formula & space group & system & theory & remark & result \\
\hline
WSiC2 & P63mc & - & DFT-PBEsol & - & cell length a 3.088 Å; c-axis length 11.19 Å \\
Sc2PBr3 & P4/mmm & neutral P antisite on the Br site (P_Br) (2-fold site), supercell of 24 atoms & DFT-PBE & - & density of states N(E) averaged over approximately EF ± 0.4 eV 0.342 states/eV per atom \\
W3Ge2Si4 & C2/m & - & DFT (LDA) & - & density of states N(E) averaged over approximately EF ± 0.2 eV 0.120 states/eV per atom \\
CdZnO2(11-20) slab & R3m & film 6.9 angstroms in thickness & DFT (r2SCAN) & - & avg. NN distance rNN 1.963 Å; distance between the top and bottom atomic planes of the slab 5.454 Å; minimum nearest-neighbour distance 1.861 Å \\
NaBiCl4 & - & ultrathin sheet & HSE06@PBE & - & theoretical energy gap 3.78 eV \\
HfZrSe4 & - & neutral Hf antisite on the Zr site (Hf_Zr) in a sheet, supercell of 24 atoms & DFT (r2SCAN) & - & conduction band minimum below the vacuum level 5.01 eV \\
VMo4(010) slab & Fmmm & film 4.4 angstroms in thickness & DFT-PBE & - & avg. NN distance rNN 2.525 Å; distance between the top and bottom atomic planes of the slab 2.162 Å; minimum nearest-neighbour distance 2.479 Å \\
In4Se2TeS & - & ultrathin sheet & AM05 & doubtful & ionization energy 5.70 eV \\